Calculations on CsAgSn2O3 in C2 with TM yield a m_e* of 0.66 m_0.
Calculations on RbCdClBr₂ in P2₁/m with WC yield an atomic volume of 32.0 Å³ per atom.
With r2SCAN, we obtain for TiNbMoCu in F4̄3m ((001) plane strained biaxially by +1%) a calculated band gap of 0.00 eV.
With PBEsol, we obtain for YSbO₂S in P3m1 an atomic volume of 16.4 Å³ per atom.